| Compound | Space group | Case | Method | Remark | Energy relative to the Fmm2 structure [meV/atom] |
|---|---|---|---|---|---|
| TaS2 | Fmm2 | started as Cmm2 | HSEsol | doubtful: it includes the strain energy of another functional's geometry | -2.31 |